Simulation summary

[r2SCAN+rVV10] CsErS₂ (R3̄m) (remark: 4f moments left out): magnetization M = 0.00 μB/atom
[r²SCAN] Ni3Ga4 (Ia-3d): magnetization M = 0.00 μB/atom
[r2SCAN+rVV10] KBaAs (F4̄3m): magnetization M = 0.00 μB/atom
[r2SCAN+rVV10] CaRh (Pm3̄m): magnetization M = 0.00 μB/atom
[r²SCAN] CdAlCl₄ (P1̄): magnetization M = 0.00 μB/atom
[r²SCAN] Li₂CO₃ (P6₃/mcm): magnetization M = 0.00 μB/atom
[r²SCAN] SrAl₂GeO₆ (P2₁): magnetization M = 0.00 μB/atom
[r²SCAN] Pt₄AuSi (I4/mcm): magnetization M = 0.00 μB/atom
[r²SCAN] K₃W₂Co₄As₆ (Immm) (remark: the magnetic order is undecided): magnetization M = 0.34 μB/atom
[GGA-PBE] CoSn-type RhPb: magnetization M = 0.00 μB/atom
[r²SCAN] Rb₃AlS₃ (C2/m): magnetization M = 0.00 μB/atom
[r²SCAN] Ra₅Sc₄O₁₁ (Cc): magnetization M = 0.00 μB/atom
[r²SCAN] La₄NiC (Cmcm): magnetization M = 0.00 μB/atom
[r²SCAN] PrNiBC (P4/nmm) (remark: 4f moments left out): magnetization M = 0.00 μB/atom
[r2SCAN+rVV10] K₃BiO₄ (P2/c): magnetization M = 0.00 μB/atom
[r²SCAN] Eu₂Ir₂I (P6̄m2) (remark: the magnetic order is undecided): magnetization M = 2.57 μB/atom
[HSE06+D3] defect chalcopyrite CdAl₂Te₄: magnetization M = 0.00 μB/atom
[r2SCAN+rVV10] BaZnBr₄ (Pnna): magnetization M = 0.00 μB/atom
[r²SCAN] LuOs₂AlC (Cmcm): magnetization M = 0.05 μB/atom
[r²SCAN] half-Heusler NbRuSb: magnetization M = 0.00 μB/atom
[GGA-PBE] Ni₃CdN (Pm3̄m): magnetization M = 0.00 μB/atom
[r²SCAN] MgMnSi (P4/nmm): magnetization M = 0.00 μB/atom
[r²SCAN] ZrPtZn₂ (Fm3̄m): magnetization M = 0.00 μB/atom
[GGA-PBEsol] Ba3SiO5 (I4/mcm): magnetization M = 0.00 μB/atom
[r²SCAN] CaNpO₄ (C2/m): magnetization M = 0.17 μB/atom
[vdW-DF-cx] SrAuI (R3̄m): magnetization M = 0.00 μB/atom
[r²SCAN] Li13MgO6(PO4) (P-4): magnetization M = 0.00 μB/atom
[r²SCAN] Nb₃Ru (Pm3̄n): magnetization M = 0.00 μB/atom
[r²SCAN] Ag₄O(SeO₄) (I4̄): magnetization M = 0.00 μB/atom
[r2SCAN+rVV10] HgBe₂F₆ (C2/c): magnetization M = 0.00 μB/atom
[r²SCAN] Ba₂Ni₂CuN₂ (Cmce): magnetization M = 0.00 μB/atom
[r²SCAN] SrCaSn (Pnma): magnetization M = 0.00 μB/atom